Calculated properties

[r2SCAN+rVV10] freestanding ZrO2 membrane with (001) faces and 6 cation layers, derived from the antipolar orthorhombic Pbca polymorph, indexed with a = 10.1 Å, b = 5.3 Å, c = 5.1 Å, coverage of 2 HF per 53 Å² on each surface (remark: not checked against measurements; sensitive to the arrangement of H): magnitude of the vacuum potential step across the slab = 0.00 eV
[PBEsol on r2SCAN+rVV10 geometries] a free-standing (101) film of 8 cation layers cut from monoclinic (P21/c) Hf0.5Zr0.5O2, Hf and Zr in alternate planes, with 3 H2O taken up on each face per 41 Å² cell (remark: not checked against measurements; sensitive to the arrangement of H): magnitude of the vacuum potential step across the slab = 0.01 eV
[r2SCAN on r2SCAN+rVV10 geometries] a free-standing (101) film of 6 cation layers cut from rutile (P42/mnm) GeO2, 2×1 cell, with 5 HF taken up on each face per 46 Å² cell (remark: not checked against measurements; some molecules are loosely bound and turn easily; sensitive to the arrangement of H): magnitude of the vacuum potential step across the slab = 0.52 eV
[PBEsol on r2SCAN+rVV10 geometries] (010)-oriented freestanding β-Ga2O3 (C2/m) film 10 cation layers thick, indexed with a = 12.2 Å, b = 3.0 Å, c = 5.8 Å, coverage of 2 H2O per 69 Å² on each surface (remark: not checked against measurements; sensitive to the arrangement of H): magnitude of the vacuum potential step across the slab = 1.19 eV
[PBEsol on r2SCAN+rVV10 geometries] isolated (110)-oriented GaN slab with 10 cation planes, cut from the F-43m zinc blende structure, Miller indices referred to a 4.5 × 4.5 × 4.5 Å cell, 2×2 surface cell, 3 HF adsorbed per 57 Å² cell on each surface (remark: not checked against measurements; sensitive to the arrangement of H): magnitude of the vacuum potential step across the slab = 0.01 eV